formula & space group & case & method & remark & result \\
\hline
monoclinic ZrO2 & P21/c & As on O's site, on the O site with 3 Zr neighbours at a mean 2.09 Å, net spin 0 μB at charge +7 and 1 μB at charge +6 & HSE & it has rearranged away from the named sites; one charge is never the lowest (negative U); an unsure charge correction; such values missed their lab check & E_rel (q = +7, from the q = +6 geometry) 2.27 eV; E_rel (q = +6, from the q = +7 geometry) 1.99 eV \\
anatase (TiO₂) & - & nitrogen atom occupying an oxygen lattice site (N_O), spin state with total moment 1 μB for defect charge +2 and 0 μB for defect charge +1, metastable form of the defect at charge +1 & DD-r2SCAN & one charge is never the lowest (negative U); it has rearranged away from the named sites; a lower electronic state was found; such values missed their lab check & E_rel (q = +2, from the q = +1 geometry) 1.39 eV; E_rel (q = +1, from the q = +2 geometry) 1.29 eV \\
α-Al₂O₃ & - & arsenic atom occupying an aluminum lattice site (As_Al), overall spin moment 1 μB when the defect charge is +1, 0 μB when it is 0 & HISS & one charge is never the lowest (negative U); such values missed their lab check & E_rel (q = +1, from the q = 0 geometry) 1.55 eV; Huang–Rhys S of the final charge state +1 after a vertical transition at the geometry of charge state 0 21; effective phonon frequency ħΩ for charge state +1 in the +1/0 configuration coordinate diagram 68 meV; E_rel (q = 0, from the q = +1 geometry) 1.77 eV; Huang–Rhys S of the final charge state 0 after a vertical transition at the geometry of charge state +1 23; effective phonon frequency ħΩ for charge state 0 in the +1/0 configuration coordinate diagram 70 meV \\
Si2N2O & Cmc21 & O on N's site, net spin 0 μB at charge -1 and 1 μB at charge -2, in a metastable form at charge -1 & HISS & one charge is never the lowest (negative U); from an extrapolated curve; such values missed their lab check & E_rel (q = -2, from the q = -1 geometry) 2.20 eV; Huang–Rhys S of the final charge state -2 after a vertical transition at the geometry of charge state -1 62 \\